(101) surface of α-cristobalite SiO2 with a single-silanol density of 4.9 nm⁻², O atom (in C2H6GaO3; bonded to O and C) of the adsorbed product of the step O-GaMe2* + O3 → O-GaMe(CH2-OOOH)* (earlier: GaMe3 binds at O-H and loses Me as CH4), adsorption density 0.61 nm⁻² by HSE06 ΔSCF on r2SCAN+rVV10 geometries (remark: its lab check passed, but had no case like this; the product may have lower forms) => core-level O 1s binding energy (from the vacuum level of the adsorbate-free surface, calibrated to one measured line) 539.27 eV, core-level O 1s binding-energy shift (relative to the substrate's own line) 1.32 eV
pristine α-Al2O3(0001), surface O atom (bonded to 3 Al, and to Zr of the adsorbate; level with the adsorbate-free surface's top heavy atom; one of 3 alike) beside intact adsorbed Zr(NEtMe)4, adsorption density 0.73 nm⁻² by HSE06 ΔSCF on r2SCAN+rVV10 geometries (remark: its lab check passed, but had no case like this) => core-level O 1s binding energy (from the vacuum level of the adsorbate-free surface, calibrated to one measured line) 535.63 eV, core-level O 1s binding-energy shift (relative to the substrate's own line) 0.40 eV